DFT results

r2SCAN+rVV10 with HSE06 band edges predicts that the L21 Co$_{2}$FeAl(110)/cubic BeS(110) interface (remark: this method failed a lab check: a barrier's change between two metals on one substrate) has an electron barrier of 1.50 eV and a hole barrier of 2.58 eV.
r2SCAN+rVV10 with HSE06 band edges gives Ni(001) on top of ZnO(11$\bar{2}$0) an electron barrier of 0.168 eV. In experiments on Ni on ZnO, the Schottky barrier for electrons is 0.613 eV (film, I-V characteristics).
r2SCAN+rVV10 with HSE06 band edges predicts that Fm-3m Co2MnGe(100) on Fm-3m MgO(100) (remark: this method failed a lab check: a barrier's change between two metals on one substrate) has an electron barrier of 2.93 eV and a hole barrier of 3.76 eV.
r2SCAN+rVV10 with HSE06 band edges predicts that the orthorhombic Cu$_{3}$Ge(100)/rhombohedral InF$_{3}$(0001) interface (remark: this method failed a lab check: a barrier's change between two metals on one substrate) has an electron barrier of 1.24 eV and a hole barrier of 5.20 eV.
r2SCAN+rVV10 with HSE06 band edges predicts that the hexagonal Ti(0001)/cubic SrO(100) interface (remark: this method failed a lab check: a barrier's change between two metals on one substrate) has an electron barrier of 0.330 eV and a hole barrier of 4.44 eV.
r2SCAN+rVV10 with HSE06 band edges gives the tetragonal Pt$_{3}$Ge(112)/orthorhombic YFeO$_{3}$(001) interface (remark: this method failed a lab check: a barrier's change between two metals on one substrate) an electron barrier of 1.67 eV and a hole barrier of 1.96 eV.
r2SCAN with HSE06 band edges gives Ag on a Cd$_{2}$SeTe(110) substrate (remark: this method failed a lab check: a barrier's change between two contacts on one III–V crystal; this method failed a lab check: a barrier's change between two nitrides or other such compounds on Si or Ge) an electron barrier of 0.0789 eV and a hole barrier of 1.02 eV.
r2SCAN+rVV10 with HSE06 band edges predicts that La(111) on top of YOF(0001) has an electron barrier of 1.61 eV.